Calculated properties

We ran PBEsol + Boltzmann transport with a constant mean free path on Lu5NiPb3 [P63/mcm] (r2SCAN structure) (remark: the same calculation in r2SCAN missed its lab check) and found that its single-band carrier concentration at 295 K from the absolute value of the mean RH is 1.20 ×10²² cm⁻³ and its Hall mobility at 295 K divided by the mean free path in nm is 2.34 cm2/V·s.
When C14 YOs2 [P63/mmc] (r2SCAN structure) is calculated with r²SCAN + Boltzmann transport with a constant mean free path (remark: this method missed its lab check), the single-band carrier concentration at 295 K from the absolute value of the mean RH is 4.73 ×10²² cm⁻³ and the Hall mobility at 295 K divided by the mean free path in nm is 1.26 cm2/V·s.
We ran HSE06 + Boltzmann transport with a constant mean free path on SrPb3 [Pm-3m] (r2SCAN structure) (remark: the same calculation in r2SCAN missed its lab check; the lattice has imaginary phonons at 295 K in one or more functionals) and found that its single-band carrier concentration at 295 K from the absolute value of the mean RH is 0.231 ×10²² cm⁻³ and its Hall mobility at 295 K divided by the mean free path in nm is 10.9 cm2/V·s.
When YIrSn [Pnma] (r2SCAN structure, axes b < a < c) is calculated with LAK + Boltzmann transport with a constant mean free path (remark: the same calculation in r2SCAN missed its lab check; so anisotropic that a polycrystal's value can lie far from the mean), the single-band carrier concentration at 295 K from the absolute value of the mean RH is 6.43 ×10²² cm⁻³ and the Hall mobility at 295 K divided by the mean free path in nm is 0.546 cm2/V·s.
We ran PBEsol + Boltzmann transport with a constant mean free path on cubic Laves phase LaOs₂ (r2SCAN structure) (remark: the same calculation in r2SCAN missed its lab check) and found that its single-band carrier concentration at 295 K from the absolute value of the mean RH is 2.37 ×10²² cm⁻³ and its Hall mobility at 295 K divided by the mean free path in nm is 2.45 cm2/V·s.
When beta-magnesium silver antimonide (r2SCAN structure) is calculated with PBEsol + Boltzmann transport with a constant mean free path (remark: the same calculation in r2SCAN missed its lab check), the single-band carrier concentration at 295 K from the absolute value of the mean RH is 1.75 ×10²² cm⁻³ and the Hall mobility at 295 K divided by the mean free path in nm is 0.745 cm2/V·s.
We ran r²SCAN with spin–orbit coupling + Boltzmann transport with a constant mean free path on Ca2Pt2Cd [Immm] (r2SCAN structure, axes a < b < c) (remark: the same calculation in r2SCAN missed its lab check) and found that its single-band carrier concentration at 295 K from the absolute value of the mean RH is 3.50 ×10²² cm⁻³ and its Hall mobility at 295 K divided by the mean free path in nm is 1.11 cm2/V·s.
When Ni2Ga3 [P-3m1] (r2SCAN structure) is calculated with LAK + Boltzmann transport with a constant mean free path (remark: the same calculation in r2SCAN missed its lab check), the single-band carrier concentration at 295 K from the absolute value of the mean RH is 2.32 ×10²² cm⁻³ and the Hall mobility at 295 K divided by the mean free path in nm is 1.92 cm2/V·s.
When CaNi₂As₂ [I4/mmm] (r2SCAN structure) is calculated with LAK + Boltzmann transport with a constant mean free path (remark: the same calculation in r2SCAN missed its lab check), the single-band carrier concentration at 295 K from the absolute value of the mean RH is 6.29 ×10²² cm⁻³ and the Hall mobility at 295 K divided by the mean free path in nm is 0.805 cm2/V·s.
We ran PBEsol + Boltzmann transport with a constant mean free path on RhZn13 [C2/m] (r2SCAN structure, axes c < b < a) (remark: the same calculation in r2SCAN missed its lab check) and found that its single-band carrier concentration at 295 K from the absolute value of the mean RH is 5.49 ×10²² cm⁻³ and its Hall mobility at 295 K divided by the mean free path in nm is 0.753 cm2/V·s.
When titanium dodecaberyllide [I4/mmm] (r2SCAN structure) is calculated with HSE06 + Boltzmann transport with a constant mean free path (remark: the same calculation in r2SCAN missed its lab check; so anisotropic that a polycrystal's value can lie far from the mean), the single-band carrier concentration at 295 K from the absolute value of the mean RH is 2.03 ×10²² cm⁻³ and the Hall mobility at 295 K divided by the mean free path in nm is 2.47 cm2/V·s.
When C15 Au₂Bi (r2SCAN structure) is calculated with r²SCAN with spin–orbit coupling + Boltzmann transport with a constant mean free path (remark: the same calculation in r2SCAN missed its lab check), the single-band carrier concentration at 295 K from the absolute value of the mean RH is 2.01 ×10²² cm⁻³ and the Hall mobility at 295 K divided by the mean free path in nm is 1.33 cm2/V·s.
When HgTl [Pm3̄m] (r2SCAN structure) is calculated with r²SCAN with spin–orbit coupling + Boltzmann transport with a constant mean free path (remark: the same calculation in r2SCAN missed its lab check), the single-band carrier concentration at 295 K from the absolute value of the mean RH is 2.46 ×10²² cm⁻³ and the Hall mobility at 295 K divided by the mean free path in nm is 2.81 cm2/V·s.
We ran LAK + Boltzmann transport with a constant mean free path on NbPtGe [Pnma] (r2SCAN structure, axes b < a < c) (remark: the same calculation in r2SCAN missed its lab check) and found that its single-band carrier concentration at 295 K from the absolute value of the mean RH is 1.57 ×10²² cm⁻³ and its Hall mobility at 295 K divided by the mean free path in nm is 1.94 cm2/V·s.
When 211 MAX phase vanadium aluminium carbide (r2SCAN structure) is calculated with r²SCAN + Boltzmann transport with a constant mean free path (remark: this method missed its lab check; so anisotropic that a polycrystal's value can lie far from the mean), the single-band carrier concentration at 295 K from the absolute value of the mean RH is 9.21 ×10²² cm⁻³ and the Hall mobility at 295 K divided by the mean free path in nm is 0.585 cm2/V·s.
We ran PBEsol + Boltzmann transport with a constant mean free path on CaMo₆S₈ [R3̄] (r2SCAN structure) (remark: the same calculation in r2SCAN missed its lab check) and found that its single-band carrier concentration at 295 K from the absolute value of the mean RH is 1.22 ×10²² cm⁻³ and its Hall mobility at 295 K divided by the mean free path in nm is 1.49 cm2/V·s.
When Li₃Al₂ [R3̄m] (r2SCAN structure) is calculated with r²SCAN + Boltzmann transport with a constant mean free path (remark: this method missed its lab check), the single-band carrier concentration at 295 K from the absolute value of the mean RH is 1.63 ×10²² cm⁻³ and the Hall mobility at 295 K divided by the mean free path in nm is 2.26 cm2/V·s.
When C15 CaPd₂ [Fd3̄m] (r2SCAN structure) is calculated with HSE06 + Boltzmann transport with a constant mean free path (remark: the same calculation in r2SCAN missed its lab check), the single-band carrier concentration at 295 K from the absolute value of the mean RH is 0.621 ×10²² cm⁻³ and the Hall mobility at 295 K divided by the mean free path in nm is 4.33 cm2/V·s.
We ran HSE06 + Boltzmann transport with a constant mean free path on Sr₂Nb₅O₉ [P4/mmm] (r2SCAN structure) (remark: the same calculation in r2SCAN missed its lab check; so anisotropic that a polycrystal's value can lie far from the mean) and found that its single-band carrier concentration at 295 K from the absolute value of the mean RH is 1.71 ×10²² cm⁻³ and its Hall mobility at 295 K divided by the mean free path in nm is 1.14 cm2/V·s.
We ran PBEsol + Boltzmann transport with a constant mean free path on NbIr [Pmma] (r2SCAN structure, axes b < c < a) (remark: the same calculation in r2SCAN missed its lab check) and found that its single-band carrier concentration at 295 K from the absolute value of the mean RH is 7.71 ×10²² cm⁻³ and its Hall mobility at 295 K divided by the mean free path in nm is 0.982 cm2/V·s.
When CaPd₂Ge₂ [I4/mmm] (r2SCAN structure) is calculated with LAK + Boltzmann transport with a constant mean free path (remark: the same calculation in r2SCAN missed its lab check), the single-band carrier concentration at 295 K from the absolute value of the mean RH is 10.1 ×10²² cm⁻³ and the Hall mobility at 295 K divided by the mean free path in nm is 0.556 cm2/V·s.
We ran r²SCAN + Boltzmann transport with a constant mean free path on Fe3C-type Pt₃Si (r2SCAN structure, axes c < a < b) (remark: this method missed its lab check; the bands' parts of the mean Hall coefficient nearly cancel, so unequal scattering could change even its sign) and found that its single-band carrier concentration at 295 K from the absolute value of the mean RH is 1.23 ×10²² cm⁻³ and its Hall mobility at 295 K divided by the mean free path in nm is 1.78 cm2/V·s.
We ran LAK + Boltzmann transport with a constant mean free path on Au3Cd [Pm-3m] (r2SCAN structure) (remark: the same calculation in r2SCAN missed its lab check) and found that its single-band carrier concentration at 295 K from the absolute value of the mean RH is 11.9 ×10²² cm⁻³ and its Hall mobility at 295 K divided by the mean free path in nm is 0.608 cm2/V·s.
When MoTe2 [P21/m] (r2SCAN structure, axes b < a < c) is calculated with LAK + Boltzmann transport with a constant mean free path (remark: the same calculation in r2SCAN missed its lab check; without dispersion, so weakly bound layers or chains may lie too far apart; its Fermi surface is small, so slight doping could change this greatly; so anisotropic that a polycrystal's value can lie far from the mean), the single-band carrier concentration at 295 K from the absolute value of the mean RH is 0.0889 ×10²² cm⁻³ and the Hall mobility at 295 K divided by the mean free path in nm is 4.57 cm2/V·s.